Computed values

HSE06@PBE run on monoclinic Ge2 N4 Si1 (space group P21/m, #11), (010) surface plane, 7.6 Å thick finished: electron affinity χ = 4.45 eV
HSE06@PBE run on 4H-SiC (space group P63mc, #186), (10-10) surface plane, 8.1 Å slab, dangling bonds saturated with H finished: electron affinity χ = 1.86 eV
MS2 run on Na2 S1, (111) surface slab, ca. 11 Å thick finished: electron affinity χ = 1.28 eV
r2SCAN run on monoclinic HfO2, (001) surface plane, 7.9 Å thick (remark: doubtful: a label or description may not fit the structure that was computed) finished: electron affinity χ = 2.77 eV; vs experimental value: HfO2 (phase not stated): electron affinity 2.5 eV
PBE run on rhombohedral ordered Sr0.5Ca0.5S0.5Te0.5 (space group R3m, #160), (11-20) surface plane, 4.4 Å thick finished: electron affinity χ = 2.32 eV
LDA run on Li2SiO3 (space group Cmc21), (110) surface, 4.6 Å film finished: electron affinity χ = 2.66 eV
r2SCAN run on chalcopyrite-type ZnSnSb2, (110) surface plane, 4.5 Å thick finished: electron affinity χ = 4.31 eV
PW91 run on wurtzite CdTe (space group P63mc), (10-10) surface, 4.0 Å film finished: electron affinity χ = 3.65 eV; vs experimental value: CdTe (zinc blende, F-43m): electron affinity 4.28 eV (300 K)
WC run on alpha-LiGaO2 (space group R-3m), (11-20) surface, 7.3 Å film finished: electron affinity χ = 3.33 eV
PBEsol run on monoclinic In1 N3 Sc2 (space group C2/m, #12), (100) surface plane, 20.4 Å thick finished: electron affinity χ = 3.39 eV
LDA run on YAgSe2 (space group P3m1), (11-20) surface, 4.1 Å film finished: electron affinity χ = 3.91 eV
PBEsol+D3(BJ) run on GaAlInP3 (space group P3m1), (11-20) surface, 7.9 Å film finished: electron affinity χ = 4.19 eV
HSE06@PBE run on tetragonal Ga1 Li1 S2 (space group I-42d, #122), (110) surface plane, 6.0 Å thick finished: electron affinity χ = 3.15 eV
PBE run on monoclinic ordered Hf0.5Zr0.5O2 (space group P21/c, #14), (001) surface plane, 10.8 Å thick finished: electron affinity χ = 2.94 eV
r2SCAN run on In2NAs (space group R3m), (11-20) surface, 7.7 Å film finished: electron affinity χ = 4.53 eV
LDA run on rhombohedral Bi2 Se1 Te2 (space group R-3m, #166), two-dimensional (2D) nanosheet, 2L finished: electron affinity χ = 4.81 eV
PBEsol run on GaAlNAs (space group P3m1), (11-20) surface, 5.4 Å film finished: electron affinity χ = 4.62 eV
PBE run on perovskite CaSnO3, (001) surface plane, 8.4 Å thick finished: electron affinity χ = 4.74 eV
HSEsol run on Bi1 Sb3 Se2 Te4, two-dimensional (2D) nanosheet finished: electron affinity χ = 4.48 eV
PBE+D3 run on AgCu2Al3O6 (space group C2/m), (100) surface, 6.5 Å film finished: electron affinity χ = 5.19 eV
PBE run on monoclinic ordered Ge0.5Si0.5O2 (space group P21, #4), (001) surface plane, 7.1 Å thick finished: electron affinity χ = 5.35 eV
PBEsol run on rhombohedral ordered Sn0.25Si0.25Ge0.5 (space group R3m, #160), (11-20) surface plane, 8.2 Å slab, dangling bonds saturated with H finished: electron affinity χ = 3.51 eV
PBE+D3(BJ) run on Ba3Zn2As4 (space group C2/m), (010) surface, 9.0 Å film finished: electron affinity χ = 2.92 eV
HSE06@PBE run on monoclinic ordered Sn0.2Ge0.8Se0.4Te0.6 (space group Cm, #8), (010) surface plane, 6.2 Å thick finished: electron affinity χ = 4.09 eV
LDA run on rhombohedral Bi2 Te3 (space group R-3m, #166), two-dimensional (2D) nanosheet, 1-layer slab finished: electron affinity χ = 4.58 eV; vs experimental value: Bi2 Te3 (R-3m): electron affinity 5.2 eV
optB86b-vdW run on ferroelectric LiNbO3 (space group R3c, #161), (11-20) surface plane, 7.6 Å thick finished: electron affinity χ = 4.60 eV; vs experimental value: LiNbO3 (R3c): electron affinity 1.5 eV
LDA run on diamond-cubic Ge (space group Fd-3m), (111) surface, 16.6 Å film, hydrogen-capped finished: electron affinity χ = 3.42 eV
rev-vdW-DF2 run on CdCl2-type NiCl2 (space group R-3m), sheet, 2 layers finished: electron affinity χ = 5.75 eV
PBEsol run on PbSnSTe (space group R3m), (11-20) surface, 4.3 Å film finished: electron affinity χ = 3.51 eV
PBE run on orthorhombic O8 V1 Zr3 (space group Immm, #71), (001) surface plane, 6.8 Å thick finished: electron affinity χ = 4.29 eV
LDA run on trigonal Ge1 Si4 Sn1 (space group P3m1, #156), (11-20) surface plane, 6.1 Å slab, dangling bonds saturated with H finished: electron affinity χ = 3.54 eV
HSE06+D3(BJ)-ATM run on orthorhombic Pd1 S1 Se1 (space group Pca21, #29), (010) surface plane, 17.1 Å thick finished: electron affinity χ = 4.18 eV